Simulation summary

PBEsol gives the (001) surface plane of B20 CoSi (11.0 Å film) a work function Φ of 4.58 eV. As measured, CoSi (P213) has a work function of 4.87 eV (polycrystal).

PBE+D3(BJ) gives a neutral sulfur vacancy (site 1 of 3) in ordered ZrS1.5Te0.5 (space group P3m1) (24-atom cell, from the pure elements) a ΔEf of 2.12 eV.

PBE gives In substituting for Ti in B2 TiZn (space group Pm-3m) (1 in 16) a substitutional energy of 1.01 eV.

PBE predicts that the (111) surface plane of Co3Au (space group Pm-3m) (6.3 Å film) has an average DOS within approximately ±0.2 eV of the Fermi level of 0.841 states/eV per atom and a largest atomic spin magnetic moment of 1.750 μB.

PBE gives Co2RuNi2Si10 (space group Imm2) a theoretical band gap of 0.00 eV.

rev-vdW-DF2 predicts that an atomically thin sheet of SnBiSbTe4 (space group R3m) (1 layer) has a theoretical direct gap Eg,dir of 0.879 eV.

LDA predicts that the (100) surface plane of CsSrBr3 (space group Pnma) (8.4 Å film) has a VBM depth below vacuum of 6.75 eV.

MACE-MPA-0 (machine-learned potential) predicts that an atomically thin sheet of MoWReS5Se has a mixing enthalpy ΔH_mix with respect to Mo2ReS5Se and W2ReS5Se in the same 2D structure of 8.077 meV atom⁻¹.